Computed values

We ran a collision-limit estimate on CCSD(T)//PBE0-D3(BJ) on the gas-phase reaction TaCl5(NH2Me) → TaCl5 + MeNH2 (remark: not checked against measurements) and found that its log10 of an upper bound on the high-pressure rate constant in s⁻¹ (200 °C) is 3.6, its log10 of an upper bound on the high-pressure rate constant in s⁻¹ (300 °C) is 6.1 and its log10 of an upper bound on the high-pressure rate constant in s⁻¹ (400 °C) is 7.8.
When the gas-phase reaction ReCp(CO)2(SMe2) → ReCp(CO)2 + Me2S is calculated with a collision-limit estimate on ωB97M(2)//PBE0-D3(BJ) (remark: not checked against measurements), the log10 of an upper bound on the high-pressure rate constant in s⁻¹ (200 °C) is -5.1, the log10 of an upper bound on the high-pressure rate constant in s⁻¹ (300 °C) is -0.9 and the log10 of an upper bound on the high-pressure rate constant in s⁻¹ (400 °C) is 2.1.